Calculated properties

At the DFT (LDA) level, Al$_3$B$_3$Sb$_4$As$_2$ (No. 156) (-2.4% isotropic strain within the (0001) plane) shows a D(E) averaged from about 0.4 eV below to about 0.4 eV above E$_F$ of 0.146 states/eV per atom.